Crystal & Symmetry & Theory & Remark & Result \\
\hline
HgPbSSe & P2/m & PET-OMAD-S (machine-learned potential) & without LO-TO splitting & highest Γ-point phonon frequency 223 cm-1 \\
CoCu7 & P-6m2 & DFT-PBEsol & - & mean atomic volume 12.1 Å³ per atom \\